We ran HSE06 hybrid DFT on Ca_Mg (next to 1 Bi, 1 In and 10 Mg) in Mg14InBi (P-6m2) (1/42 substitution) and found that its substitution energy E_sub is -0.2 eV.
When Sn_Ag (site 1 of 2) in 4H-silver (1/36 substitution) is calculated with r2SCAN meta-GGA (remark: doubtful), the substitution energy E_sub is -0.2 eV.